Calculated properties

When an In atom (neighbours O at 2.02, 2.07, 2.11, 2.13 and 2.39 Å; nearest metal Ga at 3.01 Å; 4.32 Å from the defect) at an O vacancy (charge +1; the missing O was bonded to 1 In, 1 Ga and 1 Zn; nearest metals Ga at 1.7 Å, In at 2.2 Å, Zn at 3.0 Å, Zn at 3.4 Å and Zn at 3.8 Å) in reduced-density amorphous InGaZnO₄ (ρ = 5.24 g cm⁻³) is calculated with r2SCAN (remark: not checked against measurements; a learned potential made the glass; this method's Ga and In couplings were 30 to 70% too small in two measured radicals; the isotropic part lacks core polarization; this form is never the stable one in HSE06), the isotropic hyperfine constant A_iso of ¹¹⁵In is 23.1 MHz, the smallest-magnitude principal value of the ¹¹⁵In hyperfine tensor is 21.8 MHz, the middle eigenvalue of the In-115 hyperfine matrix (ordered by magnitude) is 22.2 MHz and the principal ¹¹⁵In hyperfine coupling constant of greatest magnitude is 25.2 MHz.
We ran r2SCAN+rVV10 on the etch step *Al + *NH2 + HF(g) → *Al-F + NH3(g) (HF turning NH2 into NH3) on AlN(101̄0) passivated with a single NH₂ on every outermost Al and a single H on every outermost N (0.93 nm² supercell) and found that its zero-point contribution to ΔE_rxn from separated reactants to separated products is 0.04 eV.
When the gas-phase reaction In(dmae)3 → In(dmae)2 + dmae (dmae: 2-dimethylaminoethoxo) is calculated with a collision-limit estimate on ωB97M(2)//PBE0-D3(BJ) (remark: not checked against measurements), the common logarithm of an upper bound on the high-pressure-limit rate constant in s⁻¹ at 200 °C is -17.2, the common logarithm of an upper bound on the high-pressure-limit rate constant in s⁻¹ at 300 °C is -10.4 and the common logarithm of an upper bound on the high-pressure-limit rate constant in s⁻¹ at 400 °C is -5.6.
We ran harmonic transition-state theory on r2SCAN+rVV10//rev-vdW-DF2 on the reaction RuOF* → RuF* + O* on Ru(0001) precovered with 3.9 O per nm² (1.02 nm² cell) (remark: the same calculation in rev-vdW-DF2 missed its lab check on clean surfaces' barriers) and found that its base-10 logarithm of the forward reaction rate constant in s⁻¹ at 200 °C is 9.2, its base-10 logarithm of the forward reaction rate constant in s⁻¹ at 300 °C is 9.9, its base-10 logarithm of the forward reaction rate constant in s⁻¹ at 400 °C is 10.3 and its log10 k_b (s⁻¹ per site, unit coverages) at 300 °C is 7.7.
We ran HSE06 on a Ta(Sc) center in Al7 N8 Sc1 in Cm (chemically ordered alloy) and found that its emission bandwidth at 300 K for hole capture by a center of charge +1 is 0.66 eV.
We ran LC-ωPBE-D3(BJ)/SMD//B3LYP-D4 on aqueous Si-O scission with HF₂⁻ as the etching species (Si(OH)F₂-OSiH₃ cluster for SiO₂) (explicit solvation by 2 further H2O, 1 mol dm⁻³ etchant, associative mechanism as an alternative to the lowest route found) (remark: this method missed its lab check) and found that its Δ‡G at 25 °C (greatest increase from the reactants or any preceding local minimum) is 40.4 kJ mol⁻¹.
We ran r2SCAN ΔSCF on a Bi(Si)-Hᵢ pair in Si (charge 0, atom: Si with 1 H at 1.54 Å, 3 Si at 2.33 Å and 1 Bi at 2.90 Å, 1.5 Å from the defect) (remark: such values missed their lab check; one k-point can split like atoms by about 0.3 eV; the frozen core may make Si's shifts 10 to 20% too large; it gave Si-H's shift the wrong sign) and found that its Si 2p binding energy shift with respect to the pristine bulk is -0.12 eV.
We ran ωB97M-V with measured sublimation enthalpies on the reaction Mo(CH2CHCHCH2)3(g) + 6 N2H4(g) → Mo(s) + 12 HCN(g) + 15 H2(g) (remark: this method missed its lab check) and found that its enthalpy of reaction at 298 K is 7.92 eV.
When Al in Fm-3m (in tension along [111], other stresses relaxed) is calculated with r2SCAN, the lateral strain normal to both the tensile axis and [11̄0] at 15% elongation is -2.5 %.
When the reaction O-H* + MoCl5 → O-MoCl4* + HCl at a full inhibitor layer of methanethiol (bound by MeSH + OH* → CH3S* + H2O; 4.5 per nm²) on amorphous Al2O3 with 7.2 OH per nm² (1.11 nm² cell, gas at 10 Pa) is calculated with transition-state theory on r2SCAN+rVV10 (remark: not checked against measurements; one patch of a glass that a learned potential made; the slab has a lower form; with estimated vibrations), the log10 of the net turnover frequency in s⁻¹ at 250 °C, neglecting competing reactions is -8.9, the log10 of the net turnover frequency in s⁻¹ at 400 °C, neglecting competing reactions is -7.4 and the log10 of the net turnover frequency in s⁻¹ at 550 °C, neglecting competing reactions is -6.5.
When an O atom (bonded to H and O, and to Ta of the surface) of intact adsorbed H2O2 on bare cubic TaN(100), distorted (coverage 0.65 per nm²) is calculated with PBEsol ΔSCF on r2SCAN+rVV10 geometries (remark: its lab check passed, but had no case like this; the thin slab distorts; the surface is metastable, as it has a lower form; the slab is probably too thin, so it may be 0.4 eV off; at best metastable, as a reacted form is lower), the O 1s XPS peak position on a Fermi-referenced binding-energy scale calibrated with one measured line is 533.73 eV.
When an In atom (bonded to 5 O at 2.05 to 2.19 Å) in amorphous multicomponent oxide with In, Ga and Zn cations in a mole ratio of 1:3:6 (quenched sample no. 3, free of defects) is calculated with r2SCAN with semicore states (remark: such values missed their lab check, which had only other elements; a learned potential made the glass), the ¹¹⁵In nuclear quadrupole coupling constant (C_Q) is 146 MHz.